Computed values

Crystal & Space group & Case & Functional & Remark & Result \\
\hline
(2×1) Si(100) with H on every dimer atom, one each & - & etch step Cl(g) → Cl (on its neighbour Si), with none of the surface's bonds parted (the first reaction of Cl• near the Si-Si back bond of (*Si)2SiCl2; once the site has reacted with 1 HCl), lateral cell area of 1.18 nm² & r2SCAN+rVV10 & this method missed its lab check on barriers; a barrierless path may exist; another bond may react more easily; its electronic state is in doubt; semilocal DFT tends to lower or remove radicals' barriers; the etchant has already bound at the start; the saddle may be that of another motion; without the halogen atom's spin-orbit coupling & energy of the TS referenced to the separated reactants -1.32 eV \\
InGaZnO$_4$ in a low-density amorphous state at 4.75 g/cm³ & - & O atom (neighbours Zn at 1.86 Å (which has 3 O), Zn at 1.93 Å (4 O), In at 2.05 Å (5 O)), no defects, quench #1, broadening = 1 eV, energy calibrated to expt. ZnO peak & LAK with a full core hole on r2SCAN geometries & not checked against measurements; a learned potential made the glass & X-ray absorption cross-section σ at O K-edge peak 1 of 3 1.11 Mb; σ$_{abs}$ at O K-edge peak 2 of 3 0.72 Mb; maximum cross-section of the 3rd of 3 peaks in the O K-edge absorption spectrum 0.43 Mb \\
amorphous Ta$_2$O$_5$ with 4.7 OH/nm² & - & reaction Ru(C6H6)(chd) → Ru(C6H6)* + chd (Ru(C6H6)(chd) = (benzene)(1,3-cyclohexadiene)ruthenium), lateral cell area: 1.27 nm² & r2SCAN+rVV10 & this method missed its lab check on barriers; a lower path may exist; one patch of a glass that a learned potential made; the saddle may be that of another motion; the slab has a lower form & activation barrier relative to the adsorbed state 2.46 eV; transition-state energy referenced to the reactants at infinite separation 1.22 eV \\
HF$_2$⁻-induced Si–O scission of Si(NH$_2$)$_2$(OH)-OSiH$_3$ (SiON cluster model) in water & - & associative pathway, 3 additional explicit waters, etchant concentration 1 mol/L & ωB97M-V/C-PCM//B3LYP-D4 & this method missed its lab check; the change with temperature is unreliable; probably overstates the barrier, as another protonated group would leave first & log10 k (Eyring, per bond, k in s⁻¹, 80 °C, 1 M etchant) 2.2 \\
gaseous MoCpMe(CO)3 & - & name: tricarbonyl(cyclopentadienyl)(methyl)molybdenum & ωB97M-V without VV10//ωB97X-D3(BJ) & not checked against measurements & mean static electronic polarisability 22.3 Å^3 \\
wurtzite AlN & P63mc & Be on Al's site next to C on N's site, charge 0, C3v symmetry, atom: the defect's C, with 3 Al as neighbours & HSE06 at r2SCAN's lattice & - & highest local vibrational mode (LVM) frequency with only this atom allowed to move 713 1/cm \\
bond-breaking step that turns adsorbed AlF$_2$ into adsorbed AlF plus fluorine adatom on Al/Co-terminated CoAl(110) & - & - & rev-vdW-DF2 & this method missed its lab check & activation energy from the adsorbed reactant 0.66 eV \\
β-Si3N4 & P63/m & H on N's site, 2c (on the threefold axis) N site, charge +2 & GGA-PBEsol & its small supercell probably lowers the symmetry; rough, as a distortion around the defect is nearly unstable & k$_{stretch}$(H–Si) for the nearest Si 0.1 eV/Å²; H–Si stretching force constant for the 2nd nearest Si atom -0.1 eV/Å²; H–Si stretching force constant for the 3rd nearest Si atom -0.8 eV/Å² \\
an isolated pair of neutral Mn and Te atoms & - & lowest electronic state found, head-on collision, by centre-of-mass energy & scalar-relativistic CCSD(T) & not checked against measurements & internuclear separation at closest approach for E = 3000 eV 0.4404 Å \\
HfO$_4$Si & I4$_1$/amd & Si vacancy, charge -2, spin 1, about C2 symmetry, nucleus: Si with 4 O at 1.62 to 1.63 Å, 3.73 Å from the atom with the most spin, mean of 2 alike & r2SCAN on HSE06 geometries & this charge is never the stable one & spin density integrated over the atom's Voronoi cell 0.010 electrons \\
gas-phase addition TS for MoO$_2$Br$_2$ + BH$_3$ → MoH(O)(BH$_2$O)Br$_2$ & - & S = 0 pathway, step 2 of 2 & ωB97X-D3(BJ) & - & abs(ν$_{imag}$) 182 1/cm; Hirshfeld fragment charge (first reactant) -0.05 e \\
α-Al2O3 & R-3c & Mg on Al's site next to interstitial H, charge +2, C1 symmetry & r²SCAN & - & bond length r(H–O) in the defect centre 0.996 Å; H···O distance from the defect H atom to the nearest acceptor it points toward 1.692 Å; net spin magnetic moment 2 Bohr magnetons \\